Calculated properties

Q: What does r2SCAN give for Mn2CrSiS6 (space group R3) (on the lattice of Mn2CrGeS6)?
A: The average nearest-neighbor distance is 2.383 Å and the mean bond length between the Si site and its 6 nearest neighbours is 2.357 Å.